Computed values

CaYSe2 (P4/mmm) was studied in DFT-r2SCAN, where its formation enthalpy equals -2.16 eV per atom.